DFT results

Zr3Pt on amorphous Al2O3 | r2SCAN (remark: a learned potential made the glass; this method failed a lab check: effective work function on HfO₂) | effective metal work function 3.78 eV
V2B3(010) grown on LaYO3(100) | r2SCAN+rVV10 | d_min (film–substrate) 1.97 Å | interfacial dipole 2.15 eV
Pca21 HfO2(100) on I4/mmm Ca2ZnN2(001) | r2SCAN+rVV10 | work of separation (WoS) 1.60 J m⁻² | d_min (film–substrate) 2.24 Å | interfacial dipole 2.95 eV
Cu3NbS4(100) on SrTiO3(100) | r2SCAN+rVV10 with HSE06 band edges | band offset VBM(Cu3NbS4) − VBM(SrTiO3) -0.133 eV | band offset CBM(Cu3NbS4) − CBM(SrTiO3) -0.891 eV
rhombohedral BaTiO3(11-20) on K3P(10-10) | r2SCAN+rVV10 with HSE06 band edges | band offset VBM(BaTiO3) − VBM(K3P) -3.21 eV | band offset CBM(BaTiO3) − CBM(K3P) -0.419 eV
Fm-3m Al(111) on P63/mmc Al5C3N(0001) | r2SCAN+rVV10 (remark: this method failed a lab check: work of separation) | work of separation (WoS) 0.916 J m⁻²
2D heterostructure Mo0.5W0.5S2/PbFI | r2SCAN+rVV10 with HSE06 band edges (remark: this method failed a lab check: barrier for holes) | band offset VBM(PbFI) − VBM(Mo0.5W0.5S2) -0.896 eV
Ti2N(210) on SrS2(112) | r2SCAN+rVV10 with HSE06 band edges (remark: this method failed a lab check: a barrier's change between two metals on one substrate) | Schottky barrier to the conduction band 0.859 eV | Schottky barrier to the valence band 1.52 eV
YOF(0001) on PbSe(111) | r2SCAN+rVV10 with HSE06 band edges | band offset VBM(YOF) − VBM(PbSe) -3.59 eV | band offset CBM(YOF) − CBM(PbSe) 2.76 eV
Im-3m Na(110) on P-3m1 CaMg2Bi2(0001) | r2SCAN+rVV10 with HSE06 band edges (remark: this method failed a lab check: a barrier's change between two metals on one substrate) | Schottky barrier to the conduction band 0.219 eV
P42/nmc HfO2(100) on R-3c Cr2O3(01-12), fit 2 | r2SCAN+rVV10 with HSE06 band edges | band offset VBM(HfO2) − VBM(Cr2O3) -0.636 eV | band offset CBM(HfO2) − CBM(Cr2O3) 1.12 eV
F-43m TiNiSn(110) on F-43m GaAs(110) | r2SCAN+rVV10 | work of separation (WoS) 2.65 J m⁻² | d_min (film–substrate) 2.32 Å | interfacial dipole 0.290 eV